diamond cubic silicon (space group Fd-3m), Cd<sub>i</sub>, M<sub>tot</sub> = 1 μ_B at q = +1, M<sub>tot</sub> = 0 μ_B at q = 0, metastable state at q = +1 / DFT-HSE06 (remark: one charge is never the lowest (negative U); one vibration describes it poorly; such values missed their lab check) / S (q = +1, from the q = 0 geometry): 17 / effective harmonic phonon energy of the q = +1 potential energy curve in the +1/0 configuration coordinate diagram: 9 meV / S (q = 0, from the q = +1 geometry): 50 / effective harmonic phonon energy of the q = 0 potential energy curve in the +1/0 configuration coordinate diagram: 11 meV / spectral width of the emission at T = 0 K (e⁻ capture, initial q = +1): 0.08 eV